Task: estimate the r2SCAN meta-GGA result for trigonal SrMgZnSb₂O₈ in #143 (remark: doubtful: the cell and its end members may not have kept one structure).
Answer: E_mix (ref. SrMg₂Sb₂O₈ and SrZn₂Sb₂O₈, both P-3) 0.285 meV atom⁻¹